Simulation summary

Task: estimate the PBEsol result for Ge2SiN4 (Cc) (remark: doubtful).
Answer: mh* (harmonic average over directions) 1.285 m0